DFT results

According to DFT-r2SCAN, Ta5Mn in C2/m has a cell volume per atom of 16.8 Å³ per atom.
At the DFT-r2SCAN level, La8IrCu2 in C2/m shows a DOS at E_F with SOC of 0.80 per eV per atom and a cohesive energy with SOC of 4.30 eV/atom.
According to DFT-r2SCAN, ScZrRuPd in F-43m has a calculated band-gap energy of 0.00 eV.
According to r2SCAN+rVV10, Se in C2/m has an electron effective mass along b of 0.23 m0, a m_e* at 3° from [10−1] of 0.28 m0 and an electron effective mass in a direction tilted 28 degrees from the perpendicular to the ab plane of 0.44 m0.